Q: What does r2SCAN+rVV10 give for Hf-substituted perovskite SrTiO3 (1 Hf on Ti sites per 4 formula units) ((111) epi layer, fully strained to SrRuO3, sp. gr. P1) (remark: not checked against measurements; for one orientation of the dopants)?
A: The O character of the VBM is 0.98 and the Ti character of the CBM is 0.95.

Q: What does r2SCAN+rVV10 give for Sr/Ta co-substituted anatase TiO2 with 1 Sr and 2 Ta on the Ti sublattice per 16 f.u. (most stable configuration found, fully relaxed cell, C2 symmetry) (remark: not checked against measurements)?
A: The O character of the VBM is 0.97 and the Ti character of the CBM is 0.92.

Task: estimate the r2SCAN+rVV10 result for a (100) superlattice of rutile TiO2 and HfO2 (3 and 1 cation planes in turn, stress-free, space group P2) (remark: not checked against measurements).
Answer: O character of the VBM 0.98, Ti character of the CBM 0.92 and O character of the CBM 0.05

Task: estimate the r2SCAN+rVV10 result for perovskite SrTiO3 ((110) film at -0.5% biaxial strain, space group Cm) (remark: not checked against measurements; its symmetry isn't settled).
Answer: O character of the VBM 0.98 and Ti character of the CBM 0.94